Simulation summary

When trigonal ZrWMoO8 (zirconium tungsten molybdate) (space group P3m1, #156) is calculated with r2SCAN+D4, the ρ is 4.67 g/cc and the ΔE vs. competing phases is 40 meV atom⁻¹.